DFT results

formula  space group  system  method  remark  result
SiMe3(NH2) adsorbed on hydroxylated α-Al2O3(0001), with 15.3 bridging OH per nm²  -  coverage 0.73 per nm², intact  r²SCAN+rVV10  -  Q_Bader(adsorbate), net 0.00 e; VL shift upon adsorption 0.02 eV
SO2 adsorbed on bare Mo(110)  -  coverage 0.89 per nm², intact  r²SCAN+rVV10  this method missed its lab check; at best metastable, as a reacted form is lower in r2SCAN+rVV10  adsorption energy, defined as E(adsorbate/surface) − E(surface) − E(free adsorbate) -3.56 eV
interstitial F in amorphous In-Ga-Zn oxide (In:Ga:Zn = 5:1:6)  -  at a site where it rests at charge -1 as a fluoride ion, with F bonded to In at 2.09 Å, Zn at 2.09 Å, Fermi level at the conduction band minimum, against ½F2  HSE06  a learned potential made the glass; not checked against measurements; one site in one model  energy of formation for charge state -1 -2.99 eV
a-HfO2 with OH coverage of 6.7 nm⁻²  -  C atom (in C2F3O2; bonded to 2 O and C) of reacted CF3COOH (split into C2F3O2 (on Hf) and H (on O)), 0.84 nm⁻² coverage  HSE06 ΔSCF on r²SCAN+rVV10 geometries  its lab check passed, but had no case like this; one small patch, and a learned potential made the glass; other products may be lower; less sure, as electrons probably drifted into a level that the hole pulls down  C 1s binding energy (referenced to the vacuum level of the adsorbate-free surface, calibrated to one measured line) 293.92 eV
amorphous In-Ga-Zn oxide (In:Ga:Zn = 10:1:1)  -  O atom (bonded to 3 In and 1 Ga; 3.12 Å from the defect) at an O vacancy holding one H (charge -1; as H on metal; the missing O was bonded to 2 In and 1 Ga; nearest metals Ga at 2.0 Å, In at 2.7 Å, In at 3.0 Å, In at 3.1 Å and In at 3.4 Å)  HSE06 on r²SCAN geometries  such values missed their lab check; a learned potential made the glass; it may ionize in a larger cell; metals trap two of the electrons, and in HSE06 such forms are almost never as stable as charge +1; includes a lasting rearrangement of the glass  electric quadrupole coupling constant C_Q of the O-17 nucleus 3.81 MHz
reaction SiI4* → SiI3* + I* on Si-terminated ZrSi2(021) (axes c < a < b)  -  -  harmonic transition-state theory on r²SCAN+rVV10//rev-vdW-DF2  the same calculation in rev-vdW-DF2 missed its lab check on barriers; the barrier may be far too high, as the path may not begin at the reactant's lowest pose; it probably has a faster way to split; no saddle, as the path falls straight to the products  log₁₀ of the forward rate constant k_f (s⁻¹) at 200 °C 6.1; log₁₀ of the forward rate constant k_f (s⁻¹) at 300 °C 7.3; log₁₀ of the forward rate constant k_f (s⁻¹) at 400 °C 8.1; log10 of the reverse rate constant in s⁻¹ at 300 °C, per site at unit coverages -5.1; log10 of the reaction probability per gas-surface collision at 300 °C 0.0
an isolated pair of neutral Br and Ru atoms  -  lowest electronic state found, the interaction energy over the bare nuclei's repulsion  scalar-relativistic r²SCAN  not checked against measurements  screening function Φ(R = 1.3 Å) 0.00257; screening function Φ(R = 1.4 Å) 0.00171; screening function Φ(R = 1.5 Å) 0.00109; screening function Φ(R = 1.6 Å) 0.000634; screening function Φ(R = 1.8 Å) 7.82e-05; screening function Φ(R = 2 Å) -0.000194
polar orthorhombic (Pca21) Hf0.5Zr0.5O2 with Y on 6.25% of the cation sites and compensating vacancies on 1.56% of the O sites  -  (111) film at +3% biaxial strain, one quasi-random Hf15Zr15Y2O63 cell, uniform polarization reversal with oxygen crossing the cation planes, through Pbcm  PBEsol  the same calculation in r2SCAN+rVV10 missed its lab check; real films switch at far lower fields  E_c,int from the path's maximum slope, forward direction 19.0 MV/cm; backward intrinsic coercive field (maximum-slope estimate from the switching path) 17.6 MV/cm
Cl/Ir(111) adlayer system with atomic Cl  -  slab area 1.03 × 10⁻¹⁴ cm² per cell  rev-vdW-DF2  -  adsorbate formation energy averaged over the layer, 9.7 nm⁻², with the chemical potential set by Cl2(g) -1.48 eV; adsorbate formation energy averaged over the layer, 10.7 nm⁻², with the chemical potential set by Cl2(g) -1.38 eV; adsorbate formation energy averaged over the layer, 11.6 nm⁻², with the chemical potential set by Cl2(g) -1.28 eV; adsorbate formation energy averaged over the layer, 15.5 nm⁻², with the chemical potential set by Cl2(g) -0.78 eV
rutile-structured TiO2  -  (100) film strained 25% of the way to the lattice of RhO2, space group Pnnm, the ideal rutile cell's axes  LDA  not checked against measurements  cell length a 4.542 angstrom; lattice constant b 4.521 angstrom; lattice constant c 2.955 angstrom; V/Z 30.33 Å³
Ge dangling bond back-bonded to three O atoms near the GeO2/Ge(001) interface  -  3.7 Å into the amorphous GeO2 from interface 2, total charge 0, reaction: Ge-H + H′2 → Ge-H′ + HH′  r²SCAN+rVV10  one path at one site in one model; the products have a lower arrangement; not checked against measurements  E_FS relative to isolated neutral passivated site + H2(g) 0.14 eV
the reaction RhF6* + Zn* → RhF5* + ZnF* on Rh(111)  -  -  rev-vdW-DF2  this method puts whole depositions too far uphill  ΔE_r (each adsorbed species calculated separately) -1.78 eV
reaction CrO2(OH)2(g) + e⁻ → CrO2(OH)⁺(g) + OH⁻(g) + e⁻  -  -  r²SCAN-D4//ωB97X-D3(BJ)  not checked against measurements  thermodynamic threshold (T = 0 K) 12.17 eV
H_i in low-density a-InGaZnO4 (ρ = 4.75 g/cm³)  -  averaged across sites  HSE06  a learned potential made the glass; probably too shallow; only 16 of 32 sites gave a value; leaves out levels buried in the valence band, so may be too shallow  filled Kohn-Sham level of H relative to the conduction band minimum, charge -1 -2.14 eV
4H-silicon carbide  -  (N_C–H_i) defect complex, C(k) site, total magnetization 1 μ_B (q = +1) and 0 μ_B (q = 0)  r²SCAN  one charge is never the lowest (negative U); such energies were too low in their lab check  vertical transition energy for radiative electron capture, initial charge state +1 1.77 eV; optical ionization energy (vertical) for hole detrapping from charge +1 0.84 eV
CuAu-I ordered InGaAs2  -  V_Ga defect, μ_tot(q = -2) = 1 μB, μ_tot(q = -3) = 0 μB  HSE06  -  configuration coordinate displacement ΔQ for the -2/-3 transition 4.05 amu^½ Å; maximum atomic displacement between charge states -2 and -3 0.28 angstrom
TiN(111) with a complete O monolayer at the would-be N positions and 1/3 ML of H bound to O  -  surface Ti atom (bonded to 3 O, and to 2 O of the adsorbate; 0.9 Å above the adsorbate-free surface's top heavy atom; one of 2 alike) beside intact adsorbed RuO4, 1.08 nm⁻² coverage  RPBE ΔSCF on r²SCAN+rVV10 geometries  its lab check passed, but had no case like this; an idealized termination; partly dissociated, with a bond stretched by over 18%; its calibration, in a metal, may not carry over; a bond of the surface opens  Ti 2p3/2 BE (vs. E_F, one-point calibration to experiment) 455.71 eV
SiClF2 adsorbed on Si-terminated t-MoSi2(112)  -  -  RPBE//rev-vdW-DF2  the same calculation in rev-vdW-DF2 missed its lab check; some starts fell apart, so it may be short-lived  formation energy w.r.t. HF(g) + SiH4(g) + HCl(g) + H2(g) -3.48 eV
Ir(C2H5)(CO)3 on Al/Ir-terminated IrAl(110)  -  -  r²SCAN+rVV10//rev-vdW-DF2  the same calculation in rev-vdW-DF2 missed its lab check  E_f (vs. Ir(s), CH4(g), H2O(g), H2(g)) 5.43 eV
antipolar orthorhombic (Pbca) Hf0.5Zr0.5O2 doped with 6.25 cat.% La, charge-compensated by oxygen vacancies on 1.56% of the O sites  -  polar-phase (111) in-plane lattice, ε_∥ = +2%, this phase in its lowest-energy epitaxial orientation, single quasirandom Hf15Zr15La2O63 supercell  LDA  not checked against measurements  energy relative to the polar orthorhombic Pca2_1 film -10.7 meV per formula unit
Ru(0001) (bare) versus SiOCH, represented by methylated amorphous SiO2 with 2.8 Si–CH3 and 1.4 OH per nm²  -  initial uptake of bis(ethylcyclopentadienyl)ruthenium after the inhibitor 2,2,6,6-tetramethyl-3,5-heptanedione (enol) (100 Pa; a full layer wherever it stays), precursor partial pressure 10 Pa  transition-state theory on optB88-vdW//r²SCAN+rVV10 (no better than guessing on published processes)  r2SCAN+rVV10 missed its lab check on sticking probabilities; first steps on ideal surfaces, not a film's selectivity; one patch of a glass that a learned potential made; the slab may have a lower form; this approach missed its lab check on selectivity; uptake on Ru(0001) is rough; uptake on SiOCH may be too high  log10 of the relative uptake rate on Ru(0001) versus SiOCH at 250 °C 1.3; log10 of the relative uptake rate on Ru(0001) versus SiOCH at 350 °C 0.2
hydroxylated α-cristobalite SiO2(101) (single silanols, 4.9 OH/nm²)  -  band of the Si-O stretch of OH bonded to Mo and Si (mixed with the motion of the slab's own bonds; one mode per cell) at the reacting site after the step Mo(CO)6 → Mo(CO)5* + CO, computational cell 1.6 nm² in area  rev-vdW-DF2  not checked against measurements; the product may have lower forms  IR intensity per cell with the field normal to the surface 120 km/mol
amorphous In-Ga-Zn oxide (In:Ga:Zn = 5:1:3)  -  O atom (bonded to 3 In and 1 Zn; 2.57 Å from the defect) at an O vacancy holding one H (charge +1; as H on metal; the missing O was bonded to 3 In and 1 Zn; nearest metals Zn at 1.6 Å, In at 2.1 Å, In at 2.6 Å, Zn at 3.0 Å and In at 3.0 Å)  HSE06 on r²SCAN geometries  such values missed their lab check; a learned potential made the glass  electric quadrupole coupling constant C_Q of the O-17 nucleus 2.54 MHz
β-Ga2O3  C2/m  F on O's site next to a vacancy of Ga, charge 0, spin 1, on the Ga site with 4 O at a mean 1.84 Å and the O site with 3 Ga at a mean 1.91 Å, about C1 symmetry, nucleus: O with 3 Ga at 1.86 to 2.01 Å, 4.91 Å from the atom with the most spin  DD-PBE0 on HSE06 geometries  the sign means little, as η is near 1  oxygen-17 quadrupole coupling constant (QCC) -5.75 MHz